Calculated properties

r2SCAN run on a-Co0.54Zr0.2Fe0.19B0.07 (remark: a learned potential made the glass; this method failed its lab check) finished: lattice thermal conductivity κ_L at 300 K = 0.76 W/mK